Simulation summary

rev-vdW-DF2 predicts that HfMoSSeTe₂ (P3̄m1, no. 164) (remark: metallic, and in good metals electrons carry most of the heat) has a Debye sound velocity of 1.84 km/s, a maximum speed of sound in any direction of 4.13 km/s, a slowest speed of sound in any crystal direction of 1.26 km/s, a Zac (polycrystalline) of 22.4 MRayl and a κ_min (Cahill, 300 K) of 0.43 W/m·K.